Simulation summary

tetragonal YNi$_2$GeP (I4mm, No. 107) by PBEsol -> elastic stiffness constant C$_{33}$ 233.7 GPa, elastic stiffness constant C$_{44}$ 91.07 GPa, polycrystalline Poisson's ratio ν (Hill average) 0.281, speed of sound (longitudinal, polycrystalline) 5.920 km s⁻¹, transverse wave speed c$_T$ in a polycrystalline solid 3.270 km s⁻¹, Debye temperature (elastic) 444.0 K
tetragonal MnNi$_4$ (I4/m, No. 87) by PBEsol -> total magnetic moment per atom 1.1 μB/atom [experiment: Ni0.8Mn0.2 (alloy): saturation moment per atom = 0.43 μB (96 K, at elevated temperature, not extrapolated to 0 K, magnetization)]